Simulation summary

- monoclinic Ag₅H₃F₂ (C2/m): r2SCAN meta-GGA mean distance from the Ag site to its 6 nearest neighbours 2.329 Å